Computed values

1. W5MoNi2 [P-4m2]: HSE06 density of states within about 0.4 eV of the Fermi energy 0.790 states/eV per atom, GH 134.8 GPa, E_Hill 351.4 GPa, elastic stiffness c11 592.1 GPa, elastic stiffness c12 148.2 GPa, elastic stiffness c13 153.0 GPa
2. rhombohedral Ti2Si2MoC5 [R3m], Sb_Si (site 2 of 2), 1 of 8 replaced: PBEsol density of states within about 0.4 eV of the Fermi energy 0.325 states/eV per atom
3. HfZrSeTe3 [P1]: HSE06+D3(BJ) density of states within about 0.4 eV of the Fermi energy 0.114 states/eV per atom
4. trigonal La-Pd-In compound LaPdIn [P31m]: r²SCAN+SOC density of states within about 0.4 eV of the Fermi energy 0.656 states/eV per atom
5. Pt5NiAl9 [P3m1], neutral Al vacancy (site 4 of 9), 45-atom cell: r²SCAN (remark: doubtful) density of states within about 0.4 eV of the Fermi energy 0.230 states/eV per atom
6. MgLa2Rh3Ge4 [P-4m2]: optB88-vdW density of states within about 0.4 eV of the Fermi energy 0.612 states/eV per atom
7. Ti2Pt2S5O3 [Cm]: mBEEF density of states within about 0.4 eV of the Fermi energy 0.141 states/eV per atom
8. trigonal ordered Ta1.5Nb1.5WC2 [P3m1], B_C (next to 3 Nb and 3 W), 1 of 16 replaced: BEEF-vdW density of states within about 0.4 eV of the Fermi energy 0.393 states/eV per atom
9. tetragonal La-Au-Cu compound La2AuCu2 [P4/mbm], neutral v_Cu, 30 atoms per supercell: PBEsol density of states within about 0.4 eV of the Fermi energy 0.815 states/eV per atom
10. V2Si2O7 [C2/m], B substituting for Si, 1 in 6: PBEsol density of states within about 0.4 eV of the Fermi energy 0.434 states/eV per atom, spin polarization P close to the Fermi level 99.87 %, total magnetization of the cell 11 μ_B, maximum spin magnetic moment on a single atom 1.532 μ_B
11. Pt3In [P63/mmc], neutral Pt-on-In antisite, 24-atom cell: HISS density of states within about 0.4 eV of the Fermi energy 0.708 states/eV per atom
12. orthorhombic ordered Nb3In0.25Al0.75 [Pmmm], neutral v_Nb (site 4 of 5), 32 atoms per supercell: PBEsol density of states within about 0.4 eV of the Fermi energy 1.127 states/eV per atom
13. Y4SnN2S [P-6m2], Te substituting for S, 1 in 4: r²SCAN+SOC density of states within about 0.4 eV of the Fermi energy 0.325 states/eV per atom
14. orthorhombic Ba2CuGeSi2 [Fmmm], neutral v_Ba (next to 2 Cu, 2 Ge and 8 Si), 24 atoms per supercell: MS-B86bl density of states within about 0.4 eV of the Fermi energy 0.402 states/eV per atom
15. tetragonal Ba-Zn-In compound BaZnIn3 [I4mm]: WC density of states within about 0.4 eV of the Fermi energy 0.369 states/eV per atom
16. tetragonal gold nickel telluride AuNi5Te8 [I-4m2], neutral v_Te (next to 1 Au and 3 Ni), 28 atoms per supercell: TASK density of states within about 0.4 eV of the Fermi energy 0.557 states/eV per atom
17. cubic Ta-Nb-Mo-Mn compound TaNbMoMn [F-43m], neutral Mn_Mo, 32 atoms per supercell: PBEsol density of states within about 0.4 eV of the Fermi energy 0.672 states/eV per atom
18. trigonal scandium manganese aluminum silicide Sc3MnAl3Si2 [P31m], Sb_Si, 1 of 6 replaced: LDA (remark: not the ground state) density of states within about 0.4 eV of the Fermi energy 0.557 states/eV per atom, spin polarization P close to the Fermi level -40.43 %, maximum spin magnetic moment on a single atom 2.020 μ_B
19. trigonal Hf-Zr-Fe-Bi compound Hf3Zr3FeBi2 [P31m], Ti_Zr, 1 of 9 replaced: PBEsol density of states within about 0.4 eV of the Fermi energy 0.853 states/eV per atom
20. tetragonal lanthanum palladium aluminum silicide La2Pd4Al3Si [P-4m2], Pt_Pd (site 2 of 3), 1 of 16 replaced: r²SCAN+SOC density of states within about 0.4 eV of the Fermi energy 0.589 states/eV per atom
21. cubic tantalum iridium germanide TaIrGe [P-43m]: HSE06 (remark: doubtful: the average over energy may be far from the value at the Fermi level itself, and can even change the other way) density of states within about 0.4 eV of the Fermi energy 0.311 states/eV per atom
22. monoclinic Ti-Al compound TiAl7 [C2/m], Nb_Ti, 1 of 9 replaced: HISS (remark: doubtful) density of states within about 0.4 eV of the Fermi energy 0.377 states/eV per atom
23. rhombohedral Y-Rh-Cu compound Y2Rh3Cu [R-3m]: vdW-DF2 density of states within about 0.4 eV of the Fermi energy 0.735 states/eV per atom
24. rhombohedral Ag-Al compound AgAl6 [R-3m]: PBEsol density of states within about 0.4 eV of the Fermi energy 0.343 states/eV per atom
25. rhombohedral lanthanum iron palladium oxide La2FePdO6 [R-3]: r²SCAN (remark: not the ground state) density of states within about 0.4 eV of the Fermi energy 0.182 states/eV per atom, spin polarization P close to the Fermi level -96.71 %, maximum spin magnetic moment on a single atom 3.715 μ_B
26. hexagonal Zr-Cu-Al compound ZrCuAl [P-6m2]: r²SCAN+SOC density of states within about 0.4 eV of the Fermi energy 0.550 states/eV per atom
27. orthorhombic Ca-Ag-Al compound Ca2AgAl7 [C222]: LDA density of states within about 0.4 eV of the Fermi energy 0.278 states/eV per atom
28. Ge5SiC2 [Pm]: PBEsol density of states within about 0.4 eV of the Fermi energy 0.176 states/eV per atom
29. orthorhombic Ti-W compound TiW [Pmmn], neutral v_Ti (next to 6 Ti and 8 W), 32 atoms per supercell: PBEsol density of states within about 0.4 eV of the Fermi energy 1.201 states/eV per atom
30. SrHf3N4 [P63/mmc], As substituting for N (6-fold site), 1 in 24: MS0 density of states within about 0.4 eV of the Fermi energy 0.221 states/eV per atom
31. monoclinic barium gallium tin antimonide BaGaSnSb3 [P21/m], neutral v_Sb (next to 3 Sn), 24 atoms per supercell: PBEsol density of states within about 0.4 eV of the Fermi energy 0.328 states/eV per atom
32. orthorhombic Sr-Rh-Au-Ga compound SrRhAuGa2 [Cmme]: r²SCAN density of states within about 0.4 eV of the Fermi energy 0.375 states/eV per atom